Al2Re2W3Ta2 (space group I4/mmm); r2SCAN+rVV10; formation enthalpy: -0.29 eV atom⁻¹
Al4BeB2O10 (space group P-1); DFT (r2SCAN); formation enthalpy: -3.00 eV atom⁻¹
BiGa2Au2Pt4Mg3 (space group I4/mmm); DFT (r2SCAN); formation enthalpy: -0.60 eV atom⁻¹
Mo6K2N9 (space group P-62m); DFT (r2SCAN); formation enthalpy: -0.54 eV atom⁻¹
AlPd2Mg (space group I4/mmm); DFT (r2SCAN); formation enthalpy: -0.83 eV atom⁻¹
Ho2ScRu2Si3 (space group Cmcm); DFT (PBEsol); formation enthalpy: -0.91 eV atom⁻¹
In2HoTbO6 (space group Pmc21); DFT (r2SCAN); formation enthalpy: -2.84 eV atom⁻¹
Al(NH3)(NH2)F2 (space group Pc); r2SCAN+rVV10; formation enthalpy: -1.42 eV atom⁻¹
AlBaSi (space group P4/nmm); DFT (r2SCAN); formation enthalpy: -0.39 eV atom⁻¹
Ti2La5O12 (space group C2/m); DFT (r2SCAN); formation enthalpy: -3.52 eV atom⁻¹
AgS2 (space group Pbcm); r2SCAN+rVV10; formation enthalpy: 0.04 eV atom⁻¹
ZnI2O6 (space group P21); PBE0; formation enthalpy: -0.51 eV atom⁻¹